Calculated properties

Si(100)-(2×1), with one H on each dimer atom, reaction Si-H* + MoCl5 → Si-Cl* + MoHCl4 (ligand's swap with surface hydrogen), 1.18 nm² cell; transition-state theory on HSE06-D3(BJ)//r2SCAN+rVV10 with a ωB97M-V cluster correction (remark: not checked against measurements); log10 of the reaction rate per free site in s⁻¹ from the gas at 1 Torr and 100 °C 1.5; log10 of the reaction rate per free site in s⁻¹ from the gas at 1 Torr and 200 °C 1.1; log10 of the reaction rate per free site in s⁻¹ from the gas at 1 Torr and 300 °C 1.0; log10 of the reaction rate per free site in s⁻¹ from the gas at 1 Torr and 400 °C 0.9; log10[k(100 °C)/s⁻¹], starting from the adsorbed state 2.1; log10[k(200 °C)/s⁻¹], starting from the adsorbed state 4.2